## Y$_3$PSe$_2$ (P$\bar{3}$m1, trigonal)
DFT-r2SCAN results
bulk elastic modulus: 84 GPa

## ScGeSi (Cmcm, orthorhombic)
DFT-r2SCAN results
bulk elastic modulus: 90 GPa

## YbPd2Si (Pnma)
DFT-r2SCAN results
D(E$_F$): 1.39 per eV per atom

## InCa$_2$Ge (Amm2, orthorhombic)
DFT-r2SCAN results
indium 5s occupation number per atom: 1.4
In 5s-band center vs. E$_F$ (occupied states): -5.37 eV
indium 5p occupation number per atom: 2.8
In 5p-band center vs. E$_F$ (occupied states): -1.77 eV
germanium 4s occupation number per atom: 1.5
Ge 4s-band center vs. E$_F$ (occupied states): -7.94 eV

## In$_3$Pt$_2$Mg (Pmc2$_1$, orthorhombic)
DFT-r2SCAN results
V/N: 19.9 A^3/atom

## monoclinic Cu$_2$O$_4$Se
r2SCAN+U results
ΔH$_f$: -0.87 eV per atom

## Ti2Ni3Al (P4/mmm)
DFT-r2SCAN results
bare conduction-electron plasma energy E$_p$: 4.75 eV
lowest unscreened intraband plasma energy over electric-field directions: 3.41 eV
lowest plasmon excitation energy: 16.20 eV
solar absorptance of an opaque sample: 43 %
visible light transmittance of a 10 nm film: 29 %
energy width ΔE of the hyperbolic window: 0.00 eV

## Co$_4$GdB (P6/mmm, hexagonal)
DFT-r2SCAN results
C$_{11}$: 242 GPa
C$_{12}$: 114 GPa
C$_{13}$: 106 GPa
C$_{33}$: 305 GPa
C$_{44}$: 76.7 GPa

## PuK$_3$Cl$_6$ (R$\bar{3}$, rhombohedral)
r2SCAN+rVV10 results
minimum Pu–Cl interatomic distance: 2.72 Å
minimum K–Cl interatomic distance: 3.07 Å

## PtYGe$_2$ (Cmcm, orthorhombic)
DFT-r2SCAN results
Fermi-level density of states g(E$_F$) in the presence of SOC: 0.28 per eV per atom

## Ga$_2$InAuLa (Imm2, orthorhombic)
DFT-r2SCAN results
unscreened plasma frequency: 3.97 eV
rms electron group velocity at E$_F$: 7.24 ×10⁵ m/s
figure of merit ρ$_{0λ}$: 24.0 ×10⁻¹⁶ Ω m²
lowest Drude plasma frequency: 3.32 eV
maximum plasma frequency: 4.38 eV
ρλ along the most favorable axis: 21.5 ×10⁻¹⁶ Ω m²

## BiSb$_3$ (R$\bar{3}$m, rhombohedral)
r2SCAN+rVV10 results
antimony 5p occupation number per atom: 3.2
Sb 5p-band center vs. E$_F$ (occupied states): -3.17 eV

## PtRu$_5$Zr$_6$ (Immm, orthorhombic)
DFT-r2SCAN results
resistivity–mean free path product along the worst axis: 15.5 ×10⁻¹⁶ Ω m²

## PtY$_2$La (Pnma, orthorhombic)
DFT-r2SCAN results
lanthanum 5d occupation number per atom: 2.4
La 5d-band center vs. E$_F$ (occupied states): -1.56 eV
lanthanum 4f occupation number per atom: 0.1
La 4f-band center vs. E$_F$ (occupied states): -1.81 eV
yttrium 4d occupation number per atom: 1.9
Y 4d-band center vs. E$_F$ (occupied states): -1.55 eV

## AlTa$_4$Si (I422, tetragonal)
DFT-r2SCAN results
ΔH$_f$: -0.42 eV per atom

## InPd$_2$Hf$_2$Sb (I$\bar{4}$2d, tetragonal)
DFT-r2SCAN results
effective mass of holes in the a–b plane: 0.68 m₀
m$_h$* (∥ c): 0.72 m₀